First-principles data

* a Si dangling bond (backed by three Si) near the interface of Al2O3 on Si(001), 0.5 Å into the Si from interface 2, the lower (001) face of Si against Al2O3, total charge 0, reaction: Si-H + HF → Si-F + H2: HSE06 (remark: one path at one site in one model; not checked against measurements) IS energy vs. isolated neutral passivated site + HF(g) 0.00 eV, E$_{TS}$ − [E(neutral passivated site) + E(HF, gas)] 1.38 eV, final-state energy relative to the isolated neutral passivated site and gas-phase HF -0.52 eV, ΔE(∞), reactants and products each at infinite separation -0.88 eV
* SiO2 on Si(001) (model 3), Si dangling bond (backed by three Si, a centre of the Pb family) near the interface, 0.9 Å into the Si from interface 1, total charge 0, reaction: Si-H + HF → Si-F + H2: RPBE (remark: one path at one site in one model; not checked against measurements) IS energy vs. isolated neutral passivated site + HF(g) 0.15 eV, E$_{TS}$ − [E(neutral passivated site) + E(HF, gas)] 1.56 eV, ΔE(∞), reactants and products each at infinite separation -0.76 eV